Simulation summary

| Crystal | Case | Theory | Remark | Segregation energy from the same sort of site in bulk Al3Sc (negative if bound) at the most stable site [eV] |
|---|---|---|---|---|
| interstitial F at the Σ3 (112)[1-10] symmetric tilt grain boundary in L12 Al3Sc | areal solute density 0.61 atoms/nm² | RPBE | not checked against measurements | -1.01 |